Simulation summary

TaCu₃ (space group P4/mmm, #123), neutral Cu-site vacancy (13-fold site), supercell size: 32 atoms, chemical potential limit: Cu-rich / DFT (r2SCAN) / formation energy: 1.44 eV
MnRu₂As (space group P4/mmm, #123), neutral As-on-Ru antisite defect, 32-site supercell, all Δμ = 0 relative to the elemental phases / DFT (r2SCAN) / formation energy: 2.23 eV
ordered Zr₀.₅Ti₀.₅GeTe (space group P4mm, #99), neutral Zr-on-Ti antisite defect, 24-site supercell, all Δμ = 0 relative to the elemental phases / DFT-PBEsol / formation energy: -0.63 eV
PtNi₃Zn₄ (space group Pmmm, #47), neutral Ni-site vacancy (next to 2 Ni, 2 Pt and 8 Zn), 32-site supercell, all Δμ = 0 relative to the elemental phases / MACE-MPA-0 (machine-learned potential) / formation energy: 0.86 eV
TiMnO₄ (space group P2₁/c, #14), neutral O-site vacancy (next to 2 Mn and 1 Ti), 36-site supercell, all Δμ = 0 relative to the elemental phases / hybrid DFT (HSE06) (remark: doubtful: it includes the strain energy of another functional's geometry) / formation energy: 1.60 eV
MgTl₂SnS₄ (space group I4̄2m, #121), neutral Sn-site vacancy, 32-site supercell, all Δμ = 0 relative to the elemental phases / PET-MAD-S 1.6 (machine-learned potential) (remark: doubtful: the cell's symmetry or starting geometry may have kept it from a lower structure) / formation energy: 6.07 eV
Pt4Ag (space group R-3m), neutral Ag vacancy, 35-atom cell, Ag-rich / DFT (r2SCAN) / formation energy: 0.89 eV
Mg₅Au₆Ga (space group C2/m, #12), neutral Ga-on-Mg antisite defect (next to 8 Au, 2 Ga and 4 Mg), 24-site supercell, all Δμ = 0 relative to the elemental phases / revTPSS (remark: doubtful: it includes the strain energy of another functional's geometry) / formation energy: 0.79 eV
MnAuO₃ (space group P2₁/m, #11), neutral interstitial H atom, 30-site supercell, all Δμ = 0 relative to the elemental phases / r2SCAN+rVV10 (remark: not the ground state) / formation energy: -0.45 eV
CaPd₂Sn (space group P6₃/mmc, #194), neutral Ca-site vacancy, 32-site supercell, all Δμ = 0 relative to the elemental phases / SOGGA (remark: doubtful: it includes the strain energy of another functional's geometry) / formation energy: 3.41 eV
CuH₃NCl (space group I2₁3, #199), neutral N-site vacancy, 48-site supercell, all Δμ = 0 relative to the elemental phases / PBEsol+D3(BJ) (remark: doubtful: it includes the strain energy of another functional's geometry) / formation energy: 4.39 eV
HfZrC (space group P3m1, #156), neutral Hf-site vacancy, 27-site supercell, all Δμ = 0 relative to the elemental phases / DFT (r2SCAN) / formation energy: 4.80 eV
Y3ScO6 (space group Cmc21), neutral Sc vacancy, 40-atom cell, from the pure elements / DFT-PBEsol / formation energy: 12.17 eV
PaP₂ (space group P4/nmm, #129), neutral Pa-site vacancy, supercell size: 24 atoms, chemical potential limit: P-rich / hybrid DFT (HSE06) (remark: doubtful: it includes the strain energy of another functional's geometry) / formation energy: 2.25 eV
Sn₃PtS₈ (space group R3̄m, #166), neutral S-on-Sn antisite defect, 24-site supercell, all Δμ = 0 relative to the elemental phases / rev-vdW-DF2 / formation energy: 2.68 eV
Al3As2Sb (space group Pm), neutral H interstitial, 48-atom cell, from the pure elements / DFT (r2SCAN) / formation energy: 1.65 eV